gaseous InMe(OAc) (name: (acetato)(methyl)indium) was studied in CCSD(T)//ωB97X-D3(BJ) (remark: not checked against measurements), where its vertical ionization energy equals 7.58 eV, its adiabatic ionisation potential (AIP) equals 6.50 eV, its vertical electron affinity EA_v equals 1.35 eV, its adiabatic electron affinity equals 1.83 eV and its vertical photodetachment energy of the anion equals 2.33 eV.

Within ωB97M-V//ωB97X-D3(BJ), gaseous InBrI (name: bromoiodoindium) (remark: not checked against measurements) is found to have a vertical ionization energy of 8.39 eV, an adiabatic ionisation potential (AIP) of 7.58 eV and an adiabatic electron affinity of 3.29 eV.

Within r²SCAN-D4//ωB97X-D3(BJ), gaseous EtNH2 (name: ethylamine) (remark: this method's mean absolute error is over its lab check's limit) is found to have a vertical ionization energy of 9.22 eV.

Within B2GP-PLYP-D3(BJ)//ωB97X-D3(BJ), gaseous SnCl2(AsH3) (name: (arsine)dichlorotin) (remark: not checked against measurements) is found to have a vertical ionization energy of 9.23 eV, an adiabatic ionisation potential (AIP) of 8.77 eV, a vertical electron affinity EA_v of 0.40 eV, an adiabatic electron affinity (anion is a weakly bound complex of fragments) of 1.32 eV and a negative-ion vertical detachment energy (ion made up of loosely held fragments) of 1.79 eV.

gaseous Ga(hfac) (name: (hexafluoroacetylacetonato)gallium) was studied in r²SCAN-D4//ωB97X-D3(BJ) (remark: not checked against measurements), where its vertical ionization energy equals 9.58 eV, its adiabatic ionisation potential (AIP) equals 8.91 eV, its vertical electron affinity EA_v equals 1.30 eV, its adiabatic electron affinity equals 1.96 eV and its vertical photodetachment energy of the anion equals 2.35 eV.

Within B2GP-PLYP-D3(BJ)//ωB97X-D3(BJ), gaseous WF4Cl2 (name: dichlorotetrafluorotungsten) (remark: not checked against measurements) is found to have a vertical ionization energy of 12.46 eV, an adiabatic ionisation potential (AIP) of 11.20 eV, a vertical electron affinity EA_v of 3.27 eV, an adiabatic electron affinity of 3.57 eV and a vertical photodetachment energy of the anion of 3.88 eV.

gaseous Rh(C5Me5) (name: (pentamethylcyclopentadienyl)rhodium) was studied in ωB97M-V//ωB97X-D3(BJ) (remark: not checked against measurements), where its vertical ionization energy equals 5.75 eV, its adiabatic ionisation potential (AIP) equals 5.59 eV, its vertical electron affinity EA_v equals 0.42 eV, its adiabatic electron affinity equals 0.49 eV and its vertical photodetachment energy of the anion equals 0.48 eV.

gaseous TiCl4(NCMe) (name: (acetonitrile)tetrachlorotitanium) was studied in ωB97M-V//ωB97X-D3(BJ) (remark: not checked against measurements), where its vertical ionization energy equals 10.57 eV, its adiabatic ionisation potential (AIP) equals 9.51 eV, its vertical electron affinity EA_v equals 2.12 eV, its adiabatic electron affinity (anion is a weakly bound complex of fragments) equals 3.17 eV and its negative-ion vertical detachment energy (ion made up of loosely held fragments) equals 3.96 eV.

gaseous S(OH)2 (name: dihydroxosulfur) was studied in r²SCAN-D4//ωB97X-D3(BJ) (remark: not checked against measurements), where its vertical ionization energy equals 9.08 eV and its adiabatic ionisation potential (AIP) equals 8.61 eV.

Within B2GP-PLYP-D3(BJ)//ωB97X-D3(BJ), gaseous Ni(CO)(PMe3) (name: carbonyl(trimethylphosphine)nickel) (remark: not checked against measurements; the double hybrid and the other functionals disagree) is found to have a vertical ionization energy of 7.77 eV and an adiabatic ionisation potential (AIP) of 7.60 eV.

gaseous InCl(OtBu) (name: (tert-butoxo)chloroindium) was studied in r²SCAN-D4//ωB97X-D3(BJ) (remark: not checked against measurements), where its vertical ionization energy equals 8.20 eV, its vertical electron affinity EA_v equals 2.15 eV, its adiabatic electron affinity equals 2.82 eV and its vertical photodetachment energy of the anion equals 3.27 eV.

gaseous Si(NEt2) (name: (diethylamido)silicon) was studied in ωB97M-V//ωB97X-D3(BJ) (remark: not checked against measurements), where its vertical ionization energy equals 6.16 eV and its adiabatic ionisation potential (AIP) equals 5.89 eV.

Within B2GP-PLYP-D3(BJ)//ωB97X-D3(BJ), gaseous CHF2CF2CH2F (name: 1,1,2,2,3-pentafluoropropane) is found to have a vertical ionization energy of 12.45 eV and an adiabatic ionisation potential (AIP) of 11.31 eV.

Within r²SCAN-D4//ωB97X-D3(BJ), gaseous FeF(CO)3 (name: tricarbonylfluoroiron) (remark: not checked against measurements; a ground state's spin is unsure) is found to have a vertical ionization energy of 8.57 eV, an adiabatic ionisation potential (AIP) of 8.31 eV, a vertical electron affinity EA_v of 2.14 eV and an adiabatic electron affinity of 2.94 eV.

Within CCSD(T)//ωB97X-D3(BJ), gaseous CF3OCHF2 (name: difluoromethyl trifluoromethyl ether) is found to have a vertical ionization energy of 13.89 eV.

gaseous Sn(OMe)2 (name: dimethoxotin) was studied in ωB97M-V//ωB97X-D3(BJ) (remark: not checked against measurements), where its vertical ionization energy equals 9.41 eV, its adiabatic ionisation potential (AIP) for forming the rearranged cation equals 8.35 eV, its vertical electron affinity EA_v equals 0.35 eV, its adiabatic electron affinity equals 0.68 eV and its vertical photodetachment energy of the anion equals 1.04 eV.

gaseous SnH2(NHMe2) (name: (dimethylamine)dihydridotin) was studied in PBE0-D3(BJ)//ωB97X-D3(BJ) (remark: not checked against measurements), where its vertical ionization energy equals 7.50 eV, its adiabatic ionisation potential (AIP) equals 7.02 eV, its adiabatic electron affinity (anion is a weakly bound complex of fragments) equals 0.49 eV and its negative-ion vertical detachment energy (ion made up of loosely held fragments) equals 1.48 eV.

gaseous AsClBr (name: bromochloroarsenic) was studied in ωB97M-V//ωB97X-D3(BJ) (remark: not checked against measurements), where its vertical ionization energy equals 8.64 eV, its adiabatic ionisation potential (AIP) equals 8.51 eV and its vertical electron affinity EA_v equals 1.62 eV.

Within B2GP-PLYP-D3(BJ)//ωB97X-D3(BJ), gaseous VCl3(NCO) (name: trichloro(isocyanato)vanadium) (remark: not checked against measurements) is found to have a vertical ionization energy of 8.24 eV, an adiabatic ionisation potential (AIP) of 8.18 eV, a vertical electron affinity EA_v of 3.20 eV, an adiabatic electron affinity of 3.79 eV and a vertical photodetachment energy of the anion of 4.19 eV.

Within CCSD(T)//ωB97X-D3(BJ), gaseous CaMe2 (name: dimethylcalcium) (remark: not checked against measurements) is found to have a vertical ionization energy of 7.53 eV, an adiabatic ionisation potential (AIP) of 7.11 eV, a vertical electron affinity EA_v of 0.53 eV, an adiabatic electron affinity of 0.67 eV and a vertical photodetachment energy of the anion of 0.75 eV.

gaseous ZnMe(OSiMe3) (name: methyl(trimethylsiloxo)zinc) was studied in r²SCAN-D4//ωB97X-D3(BJ) (remark: not checked against measurements), where its vertical ionization energy equals 9.04 eV and its adiabatic ionisation potential (AIP) equals 8.50 eV.

gaseous Sn(NEtMe) (name: (ethylmethylamido)tin) was studied in CCSD(T)//ωB97X-D3(BJ) (remark: not checked against measurements), where its vertical ionization energy equals 6.28 eV, its adiabatic ionisation potential (AIP) equals 6.12 eV, its vertical electron affinity EA_v equals 0.49 eV, its adiabatic electron affinity equals 0.68 eV and its vertical photodetachment energy of the anion equals 0.94 eV.

gaseous SiH2(AsH3) (name: (arsine)dihydridosilicon) was studied in PBE0-D3(BJ)//ωB97X-D3(BJ) (remark: not checked against measurements), where its vertical ionization energy equals 7.96 eV and its adiabatic ionisation potential (AIP) for forming the rearranged cation equals 7.12 eV.

Within PBE0-D3(BJ)//ωB97X-D3(BJ), gaseous ZrCp2 (name: bis(cyclopentadienyl)zirconium) (remark: not checked against measurements) is found to have a vertical ionization energy of 5.34 eV, an adiabatic ionisation potential (AIP) of 5.25 eV, a vertical electron affinity EA_v of 0.35 eV, an adiabatic electron affinity of 0.43 eV and a vertical photodetachment energy of the anion of 0.38 eV.

Within B2GP-PLYP-D3(BJ)//ωB97X-D3(BJ), gaseous InHMe2 (name: hydridodimethylindium) (remark: not checked against measurements) is found to have a vertical ionization energy of 9.25 eV, an adiabatic ionisation potential (AIP) of 8.28 eV, an adiabatic electron affinity of 0.26 eV and a vertical photodetachment energy of the anion of 0.95 eV.

gaseous SeHF (name: fluorohydridoselenium) was studied in PBE0-D3(BJ)//ωB97X-D3(BJ) (remark: not checked against measurements), where its vertical ionization energy equals 9.88 eV, its adiabatic ionisation potential (AIP) equals 9.77 eV, its vertical electron affinity EA_v equals 0.21 eV and its vertical photodetachment energy of the anion equals 2.72 eV.

Within r²SCAN-D4//ωB97X-D3(BJ), gaseous PI (name: phosphorus monoiodide) (remark: not checked against measurements) is found to have a vertical ionization energy of 8.74 eV, an adiabatic ionisation potential (AIP) of 8.72 eV, a vertical electron affinity EA_v of 1.22 eV, an adiabatic electron affinity of 1.34 eV and a vertical photodetachment energy of the anion of 1.38 eV.

gaseous Ni(CO)4 (name: tetracarbonylnickel) was studied in CCSD(T)//ωB97X-D3(BJ) (remark: not checked against measurements; a large triples correction), where its vertical ionization energy equals 8.95 eV.

gaseous SeH (name: selenium monohydride) was studied in CCSD(T)//ωB97X-D3(BJ) (remark: not checked against measurements), where its vertical ionization energy equals 9.76 eV, its adiabatic ionisation potential (AIP) equals 9.75 eV, its vertical electron affinity EA_v equals 2.12 eV and its vertical photodetachment energy of the anion equals 2.12 eV.

Within B2GP-PLYP-D3(BJ)//ωB97X-D3(BJ), gaseous MeCp (name: methylcyclopentadienyl radical) (remark: not checked against measurements) is found to have a vertical ionization energy of 8.08 eV, a vertical electron affinity EA_v of 1.45 eV and a vertical photodetachment energy of the anion of 1.85 eV.

Within ωB97M-V//ωB97X-D3(BJ), gaseous NEt3 (name: triethylamine) is found to have a vertical ionization energy of 7.98 eV and an adiabatic ionisation potential (AIP) of 7.34 eV.

gaseous Fe(CO) (name: carbonyliron) was studied in CCSD(T)//ωB97X-D3(BJ) (remark: not checked against measurements; a ground state's spin is unsure; the neutral has a lower form), where its vertical ionization energy equals 6.65 eV, its vertical electron affinity EA_v equals 1.05 eV and its adiabatic electron affinity equals 1.20 eV.